Compound  System  Theory  Barrier height from the adsorbed reactant to the transition state [eV]  Transition-state energy relative to the gas-phase reactant [eV]
reaction Hacac* → acac* + H* on Al-terminated RuAl(100)  Hacac: acetylacetone (enol), acac: acetylacetonate  RPBE//rev-vdW-DF2  1.17  -0.17